DFT results

## (110) CdHg2Se2Te surface (space group Cmc2_1), 19.8 Å film
r2SCAN results
ionization potential: 5.44 eV

## SrCa2Zn2Ga2 (space group R-3m), neutral Zn antisite on the Ga site, 28-atom cell
r2SCAN results
mean outward shift of the defect site's first shell of neighbours: 0.011 Å
largest shift of a host atom: 0.079 Å

## (110) MgZrIrAl surface (space group F-43m), 4.5 Å film
LDA results
work function: 3.95 eV

## Pt2Ni3CuAl6 (space group Amm2), neutral Al vacancy defect (next to 6 Al, 4 Ni and 4 Pt), 24-atom cell, from the pure elements
r2SCAN results
defect formation energy: 1.97 eV